laffittite (AgHgAsS₃) was studied in r²SCAN+SOC, where its intrinsic carrier concentration at 900 K equals 1.7e+16 per cm³.
monoclinic AgIrS₂ [P2₁/m, #11] was studied in HSE06+SOC, where its intrinsic S(900 K) along the σ_max axis equals -357 uV/K, its undoped Seebeck coefficient along the second-best conducting direction at 900 K equals -552 uV/K and its intrinsic thermopower along the third most conductive direction at 900 K equals -492 uV/K.
Within r²SCAN, high-temperature clinoenstatite (MgSiO₃) [C2/c, #15] is found to have an ωLO,max of 1147 cm-1.
trigonal CaAg₂Te₂ [P3̄m1, #164] was studied in r²SCAN+rVV10 and r²SCAN, where its mean LO phonon frequency ωLO equals 21 meV.
Within r²SCAN+rVV10, monoclinic KNdGeS₄ [P2₁, #4] (at 600 K) is found to have an a-axis phonon thermal conductivity κph of 0.75 W/mK, a lattice thermal conductivity along the b axis of 0.60 W/mK and a κph ∥ c of 0.39 W/mK.
Within r²SCAN+rVV10, monoclinic Ba₂CaGa₂As₄ [C2/m, #12] is found to have a Ba root mean square displacement (1D RMSD) at 0 K of 0.042 Å, a Ca root mean square displacement (1D RMSD) at 0 K of 0.052 Å, a Ga root mean square displacement (1D RMSD) at 0 K of 0.045 Å and an As root mean square displacement (1D RMSD) at 0 K of 0.044 Å.
Within r²SCAN, tetragonal PdAlCrO₆ [P4₂nm, #102] (at 300 K) is found to have a phonon frequency below which 50% of the heat is carried for a grain size of 100 nm of 140 cm-1 and a phonon frequency below which 90% of the heat is carried for a grain size of 100 nm of 299 cm-1.
Holes in the valence band of tetragonal Ag₂HgSiTe₄ [I4̄2m, #121] was studied in HSE06+SOC, where its maximum PF/τ at 300 K with a Seebeck coefficient of at least 100 μV/K in magnitude equals 4.8 ×10¹⁰ W/(m K² s) and its maximum PF/τ at 600 K with a Seebeck coefficient of at least 100 μV/K in magnitude equals 19 ×10¹⁰ W/(m K² s).